Computed values

Within HSE06 ΔSCF on r²SCAN geometries, F on O's site next to interstitial F in α-quartz SiO2 (space group P3221) (charge 0, atom: F with 1 Si at 1.59 Å, part of the defect, the lower in binding energy of 2 such) (remark: such values missed their lab check, which had only other elements) is found to have a core-level F 1s binding-energy shift (relative to F on O's site at charge +1) of -4.13 eV.